- CaF2-type PtGa₂: GGA-PBEsol DOS near EF (about ±0.2 eV) 0.387 states/eV per atom, average vF 10.46 10⁵ m/s
- NbTi3Si2Ge2 (Pmm2), +1.6% biaxial strain in the (001) plane: GGA-PBEsol DOS near EF (about ±0.2 eV) 0.511 states/eV per atom, elastic strain energy 6.945 meV atom⁻¹, direction-averaged in-plane stress σip (positive for tension) 4.618 GPa
- CoAl (Pmm2, no. 25), Pm before optimization: GGA-PBEsol DOS near EF (about ±0.2 eV) 0.796 states/eV per atom, spin polarisation near the Fermi level -42.51 %, highest spin magnetic moment among all atomic sites 1.270 μB
- hcp Y (P6₃/mmc, no. 194): PBEsol+SOC DOS near EF (about ±0.2 eV) 1.991 states/eV per atom
- TiS₂ (P-3m1, no. 164): GFN1-xTB (tight binding) (remark: doubtful: it relaxed to a cell whose proportions differ from the given one's by over 8%) DOS near EF (about ±0.2 eV) 0.356 states/eV per atom, average vF 1.004 10⁵ m/s
- ReNiBi (F-43m, no. 216): RPBE DOS near EF (about ±0.2 eV) 0.885 states/eV per atom, average vF 3.349 10⁵ m/s, spin polarisation near the Fermi level -40.93 %, arithmetic mean of the Voigt and Reuss shear moduli 23.23 GPa, Young's modulus E in the Hill approximation 65.28 GPa, c11 167.9 GPa
- PbGe₇ (P3m1, no. 156): vdW-DF2 DOS near EF (about ±0.2 eV) 0.186 states/eV per atom
- HfW (Cmmm, no. 65): GGA-PBE DOS near EF (about ±0.2 eV) 1.187 states/eV per atom, average vF 4.982 10⁵ m/s, arithmetic mean of the Voigt and Reuss shear moduli 60.26 GPa, Young's modulus E in the Hill approximation 162.8 GPa, Poisson's ratio (Voigt–Reuss–Hill average) 0.350, longitudinal wave speed cL in a polycrystal 4.001 km s⁻¹
- TaNb₃C₂N₂ (Pmm2, no. 25), biaxial ε∥ = +0.5%, (001) plane: BLYP DOS near EF (about ±0.2 eV) 0.592 states/eV per atom, elastic strain energy 1.159 meV atom⁻¹, direction-averaged in-plane stress σip (positive for tension) 3.118 GPa
- In2TeS (R-3m): GGA-PBEsol DOS near EF (about ±0.2 eV) 0.480 states/eV per atom, average vF 7.378 10⁵ m/s
- PdPtSi (P-62m, no. 189), fixed PdNiSi cell: r²SCAN DOS near EF (about ±0.2 eV) 0.148 states/eV per atom
- Pt₂Si₃ (P6₃/mmc, no. 194), biaxial ε∥ = -1.6%, (0001) plane: LAK DOS near EF (about ±0.2 eV) 0.250 states/eV per atom